DFT results

| Crystal | Case | Functional | Remark | Result |
|---|---|---|---|---|
| amorphous InGaZnO4 of low density (4.75 g/cm³) | O atom (neighbours Zn at 1.84 Å (which has 3 O), Zn at 1.85 Å (4 O), Zn at 1.96 Å (4 O)), defect-free, quenched sample 6 | LAK ΔSCF on r2SCAN geometries | not checked against measurements; a learned potential made the glass | EB(O 1s) − ⟨EB(O 1s, defect-free film)⟩ -0.32 eV |
| SiO2 on the polar faces of 4H-SiC | O atom (bonded to 2 Si at 1.61 to 1.67 Å with an angle of 118°; 1.7 Å from the defect's centre; 3.0 Å into the amorphous SiO2 from the interface at the Si face (0001) of 4H-SiC) at a Si dangling bond (backed by three O) (charge 0; spin moment 1 μB; 4.6 Å into the amorphous SiO2 from the interface at the Si face (0001) of 4H-SiC) in a stack | r2SCAN ΔSCF on HSE06 geometries | atoms' shifts narrowly missed their lab check; one small model of the interface; the mean of any spin-split line | O 1s CLS vs. the same atom with the defect absent -0.11 eV |
| O-covered Ir(111) (0.25 ML, fcc sites, 2×2) | O atom (bonded to H and C, and to Ir of the surface; donating an H bond to O) of intact adsorbed acetylacetone (enol), coverage 0.98 per nm² | PBEsol ΔSCF on r2SCAN+rVV10 geometries | not checked against measurements; a bond of the surface opens | core-level O 1s binding-energy shift (relative to O bonded to H and C in gaseous Hacac, after adding the adsorbate-free surface's work function) -1.38 eV |
| dried amorphous SiO2 surface with strained, exposed Si and a free OH density of 1.4 nm⁻² | O atom (in C2H5O; bonded to C, and to Si of the surface) of reacted Si(OEt)4 (split into C6H15O3Si (on O) and C2H5O (on Si)), coverage 0.69 per nm² | r2SCAN ΔSCF on r2SCAN+rVV10 geometries | not checked against measurements; one small patch, and a learned potential made the glass; the surface is metastable, as it has a lower form; other products may be lower | O 1s BE shift from O bonded to C and Si in TEOS vapor 0.26 eV; initial-state part of the O 1s shift (relative to O bonded to C and Si in gaseous Si(OEt)4) 1.02 eV; final-state (screening) part of the O 1s shift (relative to O bonded to C and Si in gaseous Si(OEt)4) -0.76 eV |
| clean (100) surface of silicon with p(2×2) ordering of buckled dimers | O atom (in OH; bonded to H, and to Si of the surface; one of 2 alike) of reacted H2O2 (split into 2 × OH (on Si)), coverage 0.85 per nm² | r2SCAN ΔSCF on r2SCAN+rVV10 geometries | not checked against measurements; other products may be lower | shift in oxygen 1s binding energy from that of oxygen bonded to hydrogen and oxygen in H2O2 vapor -3.81 eV; initial-state part of the O 1s shift (relative to O bonded to H and O in gaseous H2O2) -1.00 eV; final-state (screening) part of the O 1s shift (relative to O bonded to H and O in gaseous H2O2) -2.81 eV |
| SiO2 film on the Si(001) substrate in model 3 | O atom (bonded to 1 H at 1.05 Å and 2 Si at 1.72 Å; bonded to the added H; 4.2 Å into the amorphous SiO2 from the interface) at interstitial H (charge +1; 4.8 Å into the amorphous SiO2 from the interface) in a stack | r2SCAN ΔSCF on HSE06 geometries | atoms' shifts narrowly missed their lab check; one small model of the interface | O 1s CLS vs. mean BE inside defect-free a-SiO2 2.88 eV |
| OH-terminated m-HfO2(-111) (terminal OH: 2.3 nm⁻², bridging OH: 2.3 nm⁻²) | O atom (in C6H15O3Si; bonded to C and Si) of the adsorbed product of the step O-H* + Si(OEt)4 → O-Si(OEt)3* + EtOH, coverage 0.76 per nm² | HSE06 ΔSCF on r2SCAN+rVV10 geometries | not checked against measurements; the product may have lower forms | O 1s BE shift from O bonded to C and Si in TEOS vapor -1.14 eV |
| amorphous Ga2O3 | O atom (neighbours Ga at 1.90 Å (which has 5 O), Ga at 1.97 Å (3 O), Ga at 2.17 Å (5 O); 3.02 Å from the defect) at interstitial H (charge -1; as H on metal; nearest metals Ga at 1.5 Å, Ga at 2.3 Å, Ga at 3.0 Å, Ga at 3.4 Å and Ga at 3.5 Å) | HSE06 ΔSCF on r2SCAN geometries | not checked against measurements; a learned potential made the glass; usually not the lowest form at this charge; includes a lasting rearrangement of the glass; without the cell's charged background, about 0.2 eV higher per unit of positive charge | EB(O 1s) − ⟨EB(O 1s, defect-free film)⟩ -0.32 eV |
| a-In–Ga–Zn–O with cation ratio In:Ga:Zn = 4:2:3 | O atom (of a hydroxyl; neighbours Ga at 1.90 Å (which has 5 O), Zn at 1.96 Å (4 O); H at 0.981 Å; 0.98 Å from the defect) at interstitial H (charge -1; as a hydroxyl; nearest metals Zn at 2.4 Å, Ga at 2.5 Å, Zn at 3.0 Å, In at 3.2 Å and Ga at 3.3 Å) | LAK ΔSCF on r2SCAN geometries | a learned potential made the glass; it may ionize in a larger cell; metals trap two of the electrons, and in HSE06 such forms are almost never as stable as charge +1; includes a lasting rearrangement of the glass; without the cell's charged background, about 0.2 eV higher per unit of positive charge | EB(O 1s) − ⟨EB(O 1s, defect-free film)⟩ 1.60 eV |
| amorphous SiO2 on β-Ga2O3(010) | O atom (bonded to 1 Si at 1.59 Å and 1 Ga at 1.76 Å with an angle of 131°; 1.1 Å into the amorphous SiO2 from the interface) in a stack | PBEsol ΔSCF on HSE06 geometries | atoms' shifts narrowly missed their lab check; one small model of the interface; includes this model's interface dipole | EB(O 1s) − mean EB(O 1s, β-Ga2O3 interior) 0.05 eV; initial-state part of the O 1s shift (relative to the mean line inside the β-Ga2O3) -0.83 eV; final-state (screening) part of the O 1s shift (relative to the mean line inside the β-Ga2O3) 0.88 eV |
| a-HfO2/a-InGaZnO4 stack | O atom (bonded to 2 Zn at 1.85 to 1.89 Å and 1 In at 2.01 Å; 2.8 Å from the defect's centre; 0.2 Å into the amorphous InGaZnO4 from the interface) at an O vacancy with added F (charge +1; 2.6 Å into the amorphous InGaZnO4 from the interface) in a stack | r2SCAN ΔSCF on HSE06 geometries | atoms' shifts narrowly missed their lab check; one small model of the interface; includes a wider rearrangement of the stack | O 1s CLS vs. the same atom with the defect absent 0.51 eV |
| amorphous In-Ga-Zn oxide (In:Ga:Zn = 1:4:1) | O atom (of a hydroxyl; neighbours Ga at 1.90 Å (which has 5 O), Ga at 2.00 Å (6 O); H at 0.963 Å; 0.96 Å from the defect) at interstitial H (charge -1; as a hydroxyl; nearest metals Ga at 2.4 Å, Ga at 2.4 Å, Ga at 2.5 Å, In at 2.7 Å and In at 2.9 Å) | HSE06 ΔSCF on r2SCAN geometries | a learned potential made the glass; metals trap two of the electrons, and in HSE06 such forms are almost never as stable as charge +1; includes a lasting rearrangement of the glass; without the cell's charged background, about 0.2 eV higher per unit of positive charge | EB(O 1s) − ⟨EB(O 1s, defect-free film)⟩ 1.11 eV |
| amorphous In2O3 | O atom (neighbours In at 2.06 Å (which has 6 O), In at 2.07 Å (5 O), In at 2.23 Å (6 O)), defect-free, quenched sample 4 | LAK ΔSCF on r2SCAN geometries | not checked against measurements; a learned potential made the glass | EB(O 1s) − ⟨EB(O 1s, defect-free film)⟩ -0.24 eV |
| TiN(001)/m-HfO2(010)/TiN(001) (+3.7 O/nm²) | O atom (bonded to 1 Ti at 1.77 Å and 1 Hf at 1.93 Å with an angle of 145°; 2.9 Å from the defect's centre; 1.8 Å into the monoclinic HfO2(010) from the electrode's outer plane) at Al on Hf's site (3.3 Å into the monoclinic HfO2(010) from the electrode's outer plane) in a stack | PBEsol ΔSCF on r2SCAN geometries | atoms' shifts narrowly missed their lab check; one small model of the interface; the shift's zero is unsure by a few tenths of an eV | O 1s XPS chemical shift relative to the average binding energy 3–5.5 Å from the metal electrode in defect-free monoclinic HfO2(010) -1.12 eV; initial-state binding-energy shift ΔE_init of O 1s w.r.t. the site average in pristine m-HfO2(010) at a distance of 3 to 5.5 Å from the metal -0.48 eV; core-hole screening contribution to the O 1s BE shift, referenced to the average over sites 3–5.5 Å from the metal in defect-free m-HfO2(010) -0.64 eV |
| a-In–Ga–Zn–O with cation ratio In:Ga:Zn = 5:1:6 | O atom (of a hydroxyl; neighbours Zn at 2.05 Å (which has 4 O), In at 2.37 Å (5 O), In at 2.41 Å (6 O); H at 0.970 Å; 0.97 Å from the defect) at interstitial H (charge -1; as a hydroxyl; nearest metals Zn at 2.4 Å, Zn at 2.5 Å, In at 2.6 Å, In at 2.6 Å and In at 3.1 Å) | HSE06 ΔSCF on r2SCAN geometries | a learned potential made the glass; it may ionize in a larger cell; metals trap two of the electrons, and in HSE06 such forms are almost never as stable as charge +1; includes a lasting rearrangement of the glass; without the cell's charged background, about 0.2 eV higher per unit of positive charge | EB(O 1s) − ⟨EB(O 1s, defect-free film)⟩ 1.13 eV |